{"formula": "ZnTe", "sg": "F-43m", "case": "interstitial H at the perfect screw dislocation, Burgers vector 1/2⟨110⟩, line along ⟨110⟩, lowest core structure found, one defect per 17.3 Å of line", "xc": "HSE06 on r2SCAN geometries", "remark": "not checked against measurements", "lowest-formation-energy charge state in the dislocation core, E_F at midgap [e]": -1, "most stable charge state in the bulk with the Fermi level at mid-gap [e]": 1, "charge transition level ε(+1/-1) at the dislocation core, relative to the bulk VBM [eV]": 0.85, "ε(+1/-1) − E_VBM in the bulk [eV]": 1.14}
{"formula": "In_i in amorphous TiO2", "case": "E_F = (E_VBM + E_CBM)/2", "xc": "r2SCAN+rVV10 on r2SCAN geometries", "remark": "not checked against measurements; a learned potential made the glass", "ground-state charge state [e]": 3}
{"formula": "silicon carbide (SiC)", "sg": "No. 216", "case": "Si-site In at the 90° C-core Shockley partial, Burgers vector 1/6⟨112⟩, line along ⟨110⟩, glide plane (111), core structure: glide set, with the double-period reconstruction, one defect per 12.3 Å of line", "xc": "HSE06 on r2SCAN geometries", "remark": "not checked against measurements", "lowest-formation-energy charge state in the dislocation core, E_F at midgap [e]": -1, "most stable charge state in the bulk with the Fermi level at mid-gap [e]": -1, "charge transition level ε(0/-1) at the dislocation core, relative to the bulk VBM [eV]": 0.75, "ε(+1/0) − E_VBM in the bulk [eV]": 0.03, "ε(0/-1) − E_VBM in the bulk [eV]": 0.47}
{"formula": "aluminum nitride (AlN)", "sg": "No. 186", "case": "N interstitial at a threading edge dislocation, Burgers vector 1/3⟨11-20⟩, line along [0001], glide plane (1-100), core structure: 4 ring, one defect per 10.0 Å of line", "xc": "HSE06 on r2SCAN geometries", "remark": "not checked against measurements", "lowest-formation-energy charge state in the dislocation core, E_F at midgap [e]": -1, "most stable charge state in the bulk with the Fermi level at mid-gap [e]": -1, "charge transition level ε(+3/+2) at the dislocation core, relative to the bulk VBM [eV]": 1.26, "charge transition level ε(+2/+1) at the dislocation core, relative to the bulk VBM [eV]": 1.33, "charge transition level ε(+1/0) at the dislocation core, relative to the bulk VBM [eV]": 1.57, "charge transition level ε(0/-1) at the dislocation core, relative to the bulk VBM [eV]": 1.96}
{"formula": "silicon (Si)", "sg": "No. 227", "case": "interstitial lithium atom at a pure-edge Lomer dislocation, Burgers vector 1/2⟨110⟩, line along ⟨110⟩, glide plane (001), core structure: 5/7 ring, one defect per 15.4 Å of line", "xc": "HSE06 on r2SCAN geometries", "remark": "not checked against measurements; the crystal between the cell's cores is strongly sheared", "lowest-formation-energy charge state in the dislocation core, E_F at midgap [e]": 1, "most stable charge state in the bulk with the Fermi level at mid-gap [e]": 1}
{"formula": "K_i in amorphous TeO2", "case": "E_F = (E_VBM + E_CBM)/2", "xc": "r2SCAN+rVV10 on r2SCAN geometries", "remark": "not checked against measurements; a learned potential made the glass", "ground-state charge state [e]": 1}
{"formula": "an extra Ge atom in amorphous Ta2O5", "case": "Fermi level at mid-gap", "xc": "r2SCAN+rVV10 on r2SCAN geometries", "remark": "not checked against measurements; a learned potential made the glass", "ground-state charge state [e]": 4}
{"formula": "an extra Mn atom in hydrogenated amorphous silicon nitride (SiN:H) with 20% H", "case": "Fermi level at mid-gap", "xc": "r2SCAN", "remark": "not checked against measurements; the glass is a bond-switching model; no lower charge was tried; the guest binds to a flaw of the glass in some cells", "ground-state charge state [e]": 0.00}